DFT results

Q: What does AM05 give for strontium peroxide [Cmcm]?
A: The direction-averaged optical dielectric constant is 2.815 and the long-wavelength refractive index n∞ averaged over polarisation directions is 1.678.

Task: estimate the PBEsol result for MgBe3Se4 [P63mc].
Answer: direction-averaged optical dielectric constant 5.797, average κL at 300 K 20.67 W/m·K, lattice thermal conductivity κ⊥ (normal to c) at 300 K 19.45 W/m·K, κL,c(300 K) 23.13 W/m·K, lattice thermal conductivity (κxx + κyy + κzz)/3 at 300 K with one isotope per element 23.02 W/m·K and long-wavelength refractive index n∞ averaged over polarisation directions 2.408

Task: estimate the r²SCAN result for TeSe3O8 [C2].
Answer: direction-averaged optical dielectric constant 4.629 and long-wavelength refractive index n∞ averaged over polarisation directions 2.151

Task: estimate the PBEsol result for La2S2Te [Immm].
Answer: direction-averaged optical dielectric constant 6.310 and long-wavelength refractive index n∞ averaged over polarisation directions 2.512

Q: What does r²SCAN give for BaSr3Cl4I4 [I4mm]?
A: The direction-averaged optical dielectric constant is 3.258, the long-wavelength refractive index n∞ averaged over polarisation directions is 1.805 and the birefringence n∥ − n⊥ relative to the optic axis is -0.049.

Task: estimate the r²SCAN result for AgBC4P4 [P-43m].
Answer: direction-averaged optical dielectric constant 3.564, long-wavelength refractive index n∞ averaged over polarisation directions 1.888 and birefringence n∥ − n⊥ relative to the optic axis 0.000

Task: estimate the r²SCAN result for BaSr2Lu4O9 [R3].
Answer: direction-averaged optical dielectric constant 3.839, long-wavelength refractive index n∞ averaged over polarisation directions 1.959 and birefringence n∥ − n⊥ relative to the optic axis 0.029

Q: What does PBEsol give for K4InIBr4 [I4/m]?
A: The direction-averaged optical dielectric constant is 3.459, the long-wavelength refractive index n∞ averaged over polarisation directions is 1.860 and the birefringence n∥ − n⊥ relative to the optic axis is 0.247.

Q: What does r²SCAN give for Ag2ZnCl4 [I-4]?
A: The direction-averaged optical dielectric constant is 3.230, the long-wavelength refractive index n∞ averaged over polarisation directions is 1.797 and the birefringence n∥ − n⊥ relative to the optic axis is -0.034.

Task: estimate the r²SCAN result for BiSbF6 [Amm2].
Answer: direction-averaged optical dielectric constant 3.340 and long-wavelength refractive index n∞ averaged over polarisation directions 1.828

Q: What does N12 give for BeCd4S5 [I-4] (at p = 0.5 GPa)?
A: The direction-averaged optical dielectric constant is 5.663, the long-wavelength refractive index n∞ averaged over polarisation directions is 2.380 and the birefringence n∥ − n⊥ relative to the optic axis is 0.010.

Task: estimate the r2SCAN+D3(BJ) result for Zn5S2Se2Te [R3m] (remark: doubtful).
Answer: direction-averaged optical dielectric constant 6.336 and long-wavelength refractive index n∞ averaged over polarisation directions 2.517

Task: estimate the PBEsol result for Ag4TiTe4 [I-42m] ((110) plane strained biaxially by -4.5%) (remark: doubtful).
Answer: direction-averaged optical dielectric constant 11.79 and long-wavelength refractive index n∞ averaged over polarisation directions 3.433

Q: What does PBEsol give for NaSr2AcTe2Se2 [P2/m] ([010] axis strained uniaxially by +2%) (remark: doubtful)?
A: The direction-averaged optical dielectric constant is 6.109 and the long-wavelength refractive index n∞ averaged over polarisation directions is 2.472.

Task: estimate the r²SCAN result for lead metastannate [R-3].
Answer: direction-averaged optical dielectric constant 4.204, long-wavelength refractive index n∞ averaged over polarisation directions 2.050 and birefringence n∥ − n⊥ relative to the optic axis -0.097

Task: estimate the PBEsol result for InAl4BiSb4 [Cm] (remark: doubtful).
Answer: direction-averaged optical dielectric constant 14.00 and long-wavelength refractive index n∞ averaged over polarisation directions 3.742

Q: What does r2SCAN+D3(BJ)-ATM give for lithium platinate [C2/m]?
A: The direction-averaged optical dielectric constant is 5.048 and the long-wavelength refractive index n∞ averaged over polarisation directions is 2.247.

Q: What does r2SCAN+D3(BJ)-ATM give for CaBi2SnO6 [R3] ([11-20] axis strained uniaxially by +1%)?
A: The direction-averaged optical dielectric constant is 4.733 and the long-wavelength refractive index n∞ averaged over polarisation directions is 2.176.

Q: What does PBEsol give for GaAl4As2P3 [I-4m2] (remark: doubtful)?
A: The direction-averaged optical dielectric constant is 9.410 and the long-wavelength refractive index n∞ averaged over polarisation directions is 3.068.

Task: estimate the PBEsol+D3(BJ) result for CsSrInCl6 [P312].
Answer: direction-averaged optical dielectric constant 2.505, long-wavelength refractive index n∞ averaged over polarisation directions 1.583 and birefringence n∥ − n⊥ relative to the optic axis -0.066

Q: What does PBEsol give for CsRbIn2I4 [C2]?
A: The direction-averaged optical dielectric constant is 4.496 and the long-wavelength refractive index n∞ averaged over polarisation directions is 2.120.

Task: estimate the HLE16 result for tetragonal potassium niobium oxide.
Answer: direction-averaged optical dielectric constant 5.497, long-wavelength refractive index n∞ averaged over polarisation directions 2.345 and birefringence n∥ − n⊥ relative to the optic axis -0.362
In the lab, KNbO3 (Amm2) shows an electronic permittivity of 4.5 (single crystal, at 1060 nm, square of refractive index at 1.06 um), a refractive index of 2.3 and a size of the birefringence of 0.1478 (single crystal).

Task: estimate the PBEsol result for Pb5STe4 [C2/m] (remark: doubtful).
Answer: direction-averaged optical dielectric constant 27.90, average κL at 300 K 1.117 W/m·K, lattice thermal conductivity (κxx + κyy + κzz)/3 at 300 K with one isotope per element 1.119 W/m·K and long-wavelength refractive index n∞ averaged over polarisation directions 5.282

Q: What does EV93 give for Cd2BeSeTe2 [P3m1] (remark: doubtful)?
A: The direction-averaged optical dielectric constant is 7.053 and the long-wavelength refractive index n∞ averaged over polarisation directions is 2.656.